formula & case & method & remark & Gibbs energy barrier at 25 °C (largest rise from the reactants or any minimum reached first) [kJ/mol] \\
\hline
HF-mediated splitting of the Sn–O bond in the Sn(OH)$_{3}$-OSi(OH)$_{3}$ cluster model of tin silicate in aqueous media & 1 M etchant, 3 extra explicit solvent waters, competing path to the lowest found, bond from metal to incoming group forms first & ωB97M-V/SMD//B3LYP-D4 & this method missed its lab check; the metal has fewer neighbors than in many solids, so may react far more easily than its film; the metal may hold too few waters; ωB97M-V's barriers on metals are below measured ones; forms with a further bridge, which can be much lower, were left out & 48.2 \\
HF-assisted hydrolysis of the Si-Br bond of Si(SiH$_{3}$)$_{3}$-Br (cluster model of halogen-etched Si) in water & 3 additional explicit waters, etchant concentration 1 mol/L, direct mechanism with no adduct formation, alternative to the lowest-energy path located & PBE0-D3(BJ)/SMD//B3LYP-D4 & this method missed its lab check & 50.7 \\